Computed values

amorphous InGaZnO4 (cooled at 270 K/ps), In atom (bonded to 5 O; 3.94 Å from the defect) at an O vacancy holding two H (charge 0; as two H on metals; the missing O was bonded to 3 Zn; nearest metals Zn at 1.6 Å, Zn at 2.1 Å, Zn at 2.3 Å, Zn at 3.1 Å and In at 3.7 Å) | r²SCAN (remark: not checked against measurements; a learned potential made the glass; with the core hole its sign may differ) | In 1s binding energy shift without final-state effects, relative to the In average in the defect-free film: 0.17 eV | defect-induced initial-state shift in the In 1s binding energy of the same atom: 0.10 eV